Simulation summary

gallium aluminum nitride Ga₇AlN₈ (#156), -1% (0001) biaxial strain by GGA-PBEsol -> volume 11.1 Å³/atom